First-principles data

Q: What does RPBE ΔSCF on r2SCAN+rVV10 geometries give for a C atom (in C4F3; bonded to F and 2 C, and to Ru of the surface) of reacted hexafluorobutadiene (split into 3 × F (on Al and Ru) and C4F3 (on Al and Ru)) on bare RuAl(110) (coverage 1.00 per nm²) (remark: not checked against measurements; other products may be lower)?
A: The core-level C 1s binding-energy shift (relative to C bonded to 2 C and F in gaseous C4F6, after adding the adsorbate-free surface's work function) is -2.99 eV.

Q: What does HSE06 ΔSCF on r2SCAN+rVV10 geometries give for a C atom (bonded to 3 H and C) of intact adsorbed EtSH on a-HfO2 (6.7 OH/nm²) (coverage 0.84 per nm²) (remark: not checked against measurements; one small patch, and a learned potential made the glass)?
A: The core-level C 1s binding-energy shift (relative to C bonded to 3 H and C in gaseous EtSH) is -1.15 eV.

Q: What does r2SCAN ΔSCF on r2SCAN+rVV10 geometries give for a C atom (in CF2; bonded to 2 F, and to 2 Si of the surface) of reacted CF2 (inserted into a surface Si-Si bond) on Si(100)-(2×1) with two Cl atoms per dimer, one at each end (coverage 0.85 per nm²) (remark: not checked against measurements; other products may be lower)?
A: The core-level C 1s binding-energy shift (relative to C bonded to 2 F in gaseous CF2) is -5.30 eV, the initial-state part of the C 1s shift (relative to C bonded to 2 F in gaseous CF2) is -0.88 eV and the final-state (screening) part of the C 1s shift (relative to C bonded to 2 F in gaseous CF2) is -4.42 eV.

Task: estimate the r2SCAN ΔSCF on r2SCAN+rVV10 geometries result for a C atom (in C5H11O2; bonded to 3 H and C; one of 3 alike) of reacted tBuCOOH (turned into C5H11O2 (with H from the slab, on Si)) on H-terminated Si0.5Ge0.5(100)-(2×1) (one H per dimer atom) (coverage 0.82 per nm²) (remark: not checked against measurements; one random arrangement of the alloy; other products may be lower).
Answer: core-level C 1s binding-energy shift (relative to C bonded to 3 H and C in gaseous tBuCOOH) -0.96 eV, initial-state part of the C 1s shift (relative to C bonded to 3 H and C in gaseous tBuCOOH) 0.09 eV and final-state (screening) part of the C 1s shift (relative to C bonded to 3 H and C in gaseous tBuCOOH) -1.05 eV